DFT results

We ran LDA on TaScP2Cl2 (P-6m2) and found that its formation energy is -0.6 eV/atom. When Mn2YGe2C (P4/mmm) is calculated with MACE-MPA-0 (machine-learned potential), the formation energy is -0.4 eV/atom. We ran PBE on LaAlSi (I41md) and found that its formation energy is -0.7 eV/atom. We ran r²SCAN+rVV10+SOC on ZrSn3Se8 (P-3m1) (remark: doubtful: it includes the strain energy of another functional's geometry) and found that its formation energy is -0.7 eV/atom. When CuNb2 (P4/mmm) is calculated with PBE, the formation energy is 0.6 eV/atom. We ran LDA on Re2SSe3 (P-3m1) (remark: doubtful: it includes the strain energy of another functional's geometry) and found that its formation energy is -0.2 eV/atom. When ScMnCo (Imma) is calculated with PET-OMat-S (machine-learned potential) (remark: not the ground state), the formation energy is -0.3 eV/atom. When CuO4I (I-42m) is calculated with PBE+D3(BJ) (remark: doubtful), the formation energy is -0.2 eV/atom. We ran LDA on ZnCaGeSb2 (P-6m2) and found that its formation energy is -0.2 eV/atom. When Al2Sc2Y3N7 (R3m) is calculated with r2SCAN (remark: doubtful: it includes the strain energy of another functional's geometry), the formation energy is -1.7 eV/atom. When GaBN2 (R3m) is calculated with PET-OMAD-S (machine-learned potential), the formation energy is -0.6 eV/atom. When GaCd4Ni5 (P4/m) is calculated with r2SCAN, the formation energy is 0.0 eV/atom. When Pt2TiSi (Pmc21) is calculated with PET-OMAD-S (machine-learned potential), the formation energy is -0.9 eV/atom. When NbMgO3 (Pm-3m) is calculated with PBE, the formation energy is -2.1 eV/atom. When Ti2SrPbO6 (Pmm2) is calculated with PBE, the formation energy is -2.7 eV/atom. We ran SevenNet-0 (machine-learned potential) on Ni4CoSi10 (R-3m) and found that its formation energy is -0.4 eV/atom. We ran PBE+U on Cr5Ba6O15 (R32) and found that its formation energy is -2.7 eV/atom. We ran SevenNet-0 (machine-learned potential) on Cu5Co3 (P-6m2) and found that its formation energy is 0.3 eV/atom. We ran SCAN on silicon diphosphate (SiP2O7) (P63/m) (input structure in space group P63/m) (remark: doubtful: it includes the strain energy of another functional's geometry) and found that its formation energy is -2.6 eV/atom. We ran PET-OMat-S (machine-learned potential) on TaW4 (R-3m) and found that its formation energy is -0.1 eV/atom. We ran vdW-DF on Ir4CuPd (P4/mmm) (remark: doubtful: it includes the strain energy of another functional's geometry) and found that its formation energy is 0.8 eV/atom. When Zr2LaNaO6 (Amm2) is calculated with LDA, the formation energy is -3.5 eV/atom. When MnFePdNi9 (Amm2) is calculated with PET-OMat-S (machine-learned potential), the formation energy is -0.1 eV/atom. We ran vdW-DF on SiPb (P63mc) and found that its formation energy is 0.5 eV/atom. When SiC (P-6m2) is calculated with PBEsol, the formation energy is 1.0 eV/atom. In the lab, SiC (phase not stated) shows a formation enthalpy of -15 kcal/mol (298 K). We ran LDA on AlB3N3P (Pmm2) and found that its formation energy is -0.7 eV/atom. When PdFe2 (I4/mmm) is calculated with MACE-MPA-0 (machine-learned potential), the formation energy is 0.0 eV/atom. When TiSi3C3Sn (P3m1) is calculated with SevenNet-l3i5 (machine-learned potential), the formation energy is 0.3 eV/atom. We ran MACE-MPA-0 (machine-learned potential) on Fe2PtNi9 (P4/mmm) and found that its formation energy is -0.1 eV/atom. We ran PBE+U on Sn2RuGd2 (C2/m) and found that its formation energy is -0.6 eV/atom. When Mg2Zn3O5 (Imm2) is calculated with LAK (remark: doubtful: it includes the strain energy of another functional's geometry), the formation energy is -2.2 eV/atom. We ran MACE-MPA-0 (machine-learned potential) on Mg4GeSiO8 (C2/m) and found that its formation energy is -2.6 eV/atom.